First-principles data

crystal; symmetry; case; method; remark; result
perovskite phase of BaTiO3; -; biaxially strained (001) film, ε = -1%, Cm structure, pseudocubic axes a_pc ≤ b_pc; r2SCAN+rVV10; "not checked against measurements; functionals give different space groups"; "mean polar displacement Δ_Ti along a 0.065 Å; average b-axis polar displacement of titanium atoms 0.065 Å; c component of the average Ti polar displacement 0.157 Å"
decomposition of *O2 to 2 *O over IrSi(011) with Si termination (axis convention b < a < c); -; -; harmonic transition-state theory on RPBE//rev-vdW-DF2; it probably has a faster way to split; "log10(k_f/s⁻¹) at 200 °C 13.0; log10(k_f/s⁻¹) at 300 °C 13.0; log10(k_f/s⁻¹) at 400 °C 13.1; log10(k_rev/s⁻¹) at 300 °C, per site at unit coverages -5.4; log10 of the fraction of gas-phase collisions with the surface that lead to reaction at 300 °C 0.0"
rhodium (211) surface with adsorbed SiCl; -; surface cell area 1.07 nm²; r2SCAN+rVV10//rev-vdW-DF2; "the surface itself rearranges; at best metastable in rev-vdW-DF2; the slab's lower magnetic state isn't used"; mean formation energy per adsorbate at 10.3 per nm², referenced to SiH4(g), HCl(g) and H2(g) -2.83 eV
amorphous In-Zn oxide (In:Zn = 1:5); -; "In atom (with a share of the trapped electrons; neighbours O at 2.09, 2.22, 2.23 and 2.31 Å; nearest metal In at 2.80 Å; 2.11 Å from the defect) at an O vacancy holding one H (charge -1; as H on metal; the missing O was bonded to 3 In; nearest metals In at 2.1 Å, In at 2.1 Å, In at 2.3 Å, In at 3.5 Å and Zn at 3.5 Å)"; HSE06 on r2SCAN geometries; "such values missed their lab check, which had only other elements; a learned potential made the glass; it may ionize in a larger cell; metals trap two of the electrons, and in HSE06 such forms are almost never as stable as charge +1"; "QCC C_Q for In-115 -196 MHz; electric field gradient asymmetry parameter 0.85"
a-HfO2/a-InGaZnO4 stack; -; "Zn atom (bonded to 4 O at 1.89 to 2.14 Å; 2.4 Å from the defect's centre; 6.8 Å into the amorphous InGaZnO4 from the interface) at an O vacancy (charge +2; 6.5 Å into the amorphous InGaZnO4 from the interface) in a stack"; PBEsol ΔSCF on HSE06 geometries; "atoms' shifts narrowly missed their lab check; one small model of the interface"; "ΔE_B(Zn 2p) relative to the same atom in the defect-free system 0.88 eV; initial-state contribution to the Zn 2p core-level shift relative to the same atom without the defect 1.12 eV; final-state (screening) contribution to the Zn 2p binding energy shift relative to the same atom in the defect-free structure -0.24 eV"
N(CH3)2/CoSi(100) with mixed Co/Si termination; -; -; rev-vdW-DF2; -; "Bader charge on the adsorbate (net) -0.64 e; change in work function due to adsorption of one adsorbate per 1.17 nm² -0.51 eV; harmonic ν_max of the adsorbate 3024 cm^-1"
CCCH(O)O* → CCCHO* + O* on Mo(321); -; -; harmonic transition-state theory on RPBE//rev-vdW-DF2; -; "log10(k_f/s⁻¹) at 200 °C 12.6; log10(k_f/s⁻¹) at 300 °C 12.7; log10(k_f/s⁻¹) at 400 °C 12.8; log10(k_rev/s⁻¹) at 300 °C, per site at unit coverages -2.2"
the reaction NH3* + Cl* → NH2* + HCl* on Al/Sc-terminated Al3Sc(111); -; -; harmonic transition-state theory on rev-vdW-DF2; this method missed its lab check on barriers; "log10 of the forward rate constant in s⁻¹ at 200 °C, per site at unit coverages -2.9; log10 of the forward rate constant in s⁻¹ at 300 °C, per site at unit coverages -0.4; log10 of the forward rate constant in s⁻¹ at 400 °C, per site at unit coverages 1.4; log10(k_rev/s⁻¹) at 300 °C, per site at unit coverages 10.1"
alpha-quartz SiO2; P3221; Mg on Si's site, charge -1, spin 1/2, about C1 symmetry; HSE06; HSE06, which gave the structure, may spread the hole too far; "sum of Mg atomic spin populations -0.01 electrons; sum of O atomic spin populations 1.01 electrons; sum of Si atomic spin populations -0.01 electrons"
Ge (Fd-3m) with In on 0.463% of the Ge sites (2.0×10²⁰ cm⁻³); -; periodic array of neutral dopants, at the undoped r2SCAN lattice, no spin-orbit coupling, conduction band edge taken at L; r2SCAN; not checked against measurements; "dopant-induced VB edge shift (host-core reference) 0.044 eV; Bloch character retained by the valence band edge 96 %; In-projected weight of the valence-band edge 1.4 %; CBM shift upon doping, with host-core alignment 0.021 eV; unfolded weight at the conduction band edge E_c 99 %; fraction of the conduction band edge state on indium 0.3 %"
the gas-phase ion-pair formation e⁻ + GaH2(NMe2) → GaH2⁺ + NMe2⁻ + e⁻; -; -; CCSD(T)//ωB97X-D3(BJ); not checked against measurements; 0 K thermochemical threshold energy 10.06 eV
scandium-doped HfO2 in the polar Pca2_1 phase, Sc on 12.5% of cation sites with compensating V_O on 3.12% of O sites; -; coherently strained (111) film, +2% biaxial, disorder represented by one Hf28Sc4O62 quasirandom cell, single ferroelectric domain, 1-axis long, 3-axis parallel to the fluorite-referenced polarization; LDA; not checked against measurements; "elastic stiffness coefficient c11 (Voigt notation) 341 GPa; elastic stiffness coefficient c22 (Voigt notation) 377 GPa; elastic stiffness coefficient c33 (Voigt notation) 371 GPa; elastic stiffness coefficient c23 (Voigt notation) 117 GPa; elastic stiffness coefficient c13 (Voigt notation) 92 GPa; elastic stiffness coefficient c12 (Voigt notation) 131 GPa"